DFT results

Cs6TeSO8F2 in F-43m was studied in r2SCAN+rVV10 (remark: doubtful: it includes the strain energy of another functional's geometry), where its mixing enthalpy with respect to P-43m Cs3TeO4F and P-43m Cs3SO4F equals 8.149 meV/atom.